We ran r2SCAN on BaSeF6 (space group R-3m) and found that its Ba 5p orbital occupancy per atom is 6.0, its centroid of the occupied Ba 5p PDOS (E_VBM = 0) is -10.41 eV, its Se 4p orbital occupancy per atom is 1.6, its centroid of the occupied Se 4p PDOS (E_VBM = 0) is -6.44 eV, its F 2p orbital occupancy per atom is 5.5 and its centroid of the occupied F 2p PDOS (E_VBM = 0) is -3.46 eV.